Calculated properties

Formula	Symmetry	Functional	Shear modulus (Hill average) [GPa]	Young's modulus (Hill average) [GPa]	Elastic constant C11 [GPa]	Elastic constant C12 [GPa]	Elastic constant C13 [GPa]
Zn<sub>2</sub>PbGeO<sub>6</sub>	#146	PBE	63.13	165.7	264.0	125.6	87.71